Task: estimate the DFT-r2SCAN result for an O atom (bonded to 1 In, 1 Ga and 2 Zn; to 1 In, 1 Ga and 1 Zn without the defect; 3.73 Å from the defect) at an O vacancy holding two H (charge 0; as two H on metals; the missing O was bonded to 2 In, 1 Ga and 1 Zn; nearest metals Ga at 1.7 Å, Zn at 2.0 Å, In at 2.2 Å, In at 2.6 Å and Zn at 3.3 Å) in amorphous phase of InGaZnO4 (3 K/ps quench) (remark: not checked against measurements; a learned potential made the glass; with the core hole its sign may differ).
Answer: initial-state chemical shift of the O 1s binding energy from its mean in the defect-free film 0.60 eV and O 1s binding energy shift without final-state effects, relative to the same atom in the absence of the defect 0.48 eV

Task: estimate the DFT-r2SCAN result for an O atom (bonded to 1 In and 2 Ga; to 3 Ga without the defect; 2.52 Å from the defect) at interstitial H (charge -1; as H on metal; nearest metals Ga at 1.5 Å, Ga at 1.9 Å, Ga at 3.1 Å, Ga at 3.6 Å and In at 3.8 Å) in amorphous phase of In-Ga-Zn-O with 2:3:1 cation stoichiometry (remark: not checked against measurements; a learned potential made the glass; usually not the lowest form at this charge; includes a lasting rearrangement of the glass; without the cell's charged background, about 0.2 eV higher per unit of positive charge; with the core hole its sign may differ).
Answer: initial-state chemical shift of the O 1s binding energy from its mean in the defect-free film 0.07 eV and O 1s binding energy shift without final-state effects, relative to the same atom in the absence of the defect -0.14 eV

Q: What does DFT-r2SCAN give for an O atom (bonded to 4 Zn; 3.43 Å from the defect) at an O vacancy (charge 0; the missing O was bonded to 2 In and 2 Zn; nearest metals Zn at 1.7 Å, In at 2.0 Å, Zn at 2.3 Å, In at 2.5 Å and In at 3.2 Å) in amorphous phase of In-Ga-Zn-O with 3:1:2 cation stoichiometry (remark: not checked against measurements; a learned potential made the glass; it may ionize in a larger cell; with the core hole its sign may differ)?
A: The initial-state chemical shift of the O 1s binding energy from its mean in the defect-free film is 0.57 eV and the O 1s binding energy shift without final-state effects, relative to the same atom in the absence of the defect is 0.15 eV.

Q: What does DFT-r2SCAN give for an O atom (bonded to 1 Ga and 3 Zn; 2.56 Å from the defect) at interstitial H (charge -1; as H on metal; nearest metals Zn at 1.7 Å, Zn at 1.9 Å, Zn at 2.3 Å, Zn at 2.8 Å and Zn at 3.0 Å) in a-Ga-Zn-O (cation ratio Ga:Zn = 1:1) (remark: not checked against measurements; a learned potential made the glass; usually not the lowest form at this charge; includes a lasting rearrangement of the glass; without the cell's charged background, about 0.2 eV higher per unit of positive charge; with the core hole its sign may differ)?
A: The initial-state chemical shift of the O 1s binding energy from its mean in the defect-free film is 0.20 eV and the O 1s binding energy shift without final-state effects, relative to the same atom in the absence of the defect is -0.26 eV.